Computed values

* tetragonal Sn2SSe (#123): PBE energy relative to the R-3m ordering 9.580 meV atom⁻¹
* orthorhombic PdAu (#74): r2SCAN energy relative to the R-3m ordering -9.722 meV atom⁻¹
* L10 CoNi: EAM (force field) energy relative to the R-3m ordering 28.60 meV atom⁻¹
* cubic VNbC2 (#227): r2SCAN (remark: doubtful: it includes the strain energy of another functional's geometry) energy relative to the R-3m ordering 1.099 meV atom⁻¹